## YAl3Cl12 (P3112)
r2SCAN+SOC results
SOC-induced valence-band spin splitting: 7 meV
VB spin-splitting coefficient α: 0.06 eV Å
energy separation of the spin-split conduction bands: 0.00 meV

## AgBeCl3 (P21/c)
r2SCAN+SOC results
SOC-induced valence-band spin splitting: 0.00 meV
VB spin-splitting coefficient α: 0.00 eV Å
energy separation of the spin-split conduction bands: 0.00 meV
k-linear conduction-band spin-splitting coefficient: 0.00 eV Å

## C17H18O3 (P-1)
r2SCAN+SOC results
SOC-induced valence-band spin splitting: 0.00 meV
VB spin-splitting coefficient α: 0.00 eV Å
energy separation of the spin-split conduction bands: 0.00 meV
k-linear conduction-band spin-splitting coefficient: 0.00 eV Å

## C5H5N6NaO (P21/c)
r2SCAN+SOC results
SOC-induced valence-band spin splitting: 0.00 meV
VB spin-splitting coefficient α: 0.00 eV Å
energy separation of the spin-split conduction bands: 0.00 meV
k-linear conduction-band spin-splitting coefficient: 0.00 eV Å